vdW-DF-cx run on Bi2In2Sb2Te9, Mg substitutional on Bi in a sheet, 1/4 substitution (remark: doubtful) finished: work function Φ = 5.15 eV
rev-vdW-DF2 run on ZrSnSSe3 in Pm, sheet, 1 layer finished: calculated E_gap = 0.65 eV
LDA+SOC run on CrCo3 in P63/mmc, (0001) surface plane, 3.9 Å thin film (remark: doubtful) finished: work function Φ = 5.37 eV
DFT-PBEsol run on CoNi4Cu2 in C2/m finished: magnetic moment per atom = 0.52 μB/atom
MACE-MPA-0 (machine-learned potential) run on Nb2VW in P4/mmm, Fe substituting for V, 1 in 8 (remark: not the ground state) finished: ΔE_sub = -0.14 eV
hybrid DFT (HSE06) run on La3Ru2Sn7 in P2/m, Ga substituting for Sn (site 2 of 4), 1 in 14 finished: ΔE_sub = 0.17 eV
vdW-DF3-opt2 run on Cu12AlGe3 in Im-3m (remark: doubtful: it includes the strain energy of another functional's geometry) finished: E_mix (ref. Cu3Ge and Cu3Al, both Pm-3m) = 3.166 meV atom⁻¹
r2SCAN+D3(BJ)-ATM run on Sc2BiSbTe6 in Cm, neutral Te vacancy (site 4 of 6), 30-atom supercell, elemental reference states finished: formation energy = 2.76 eV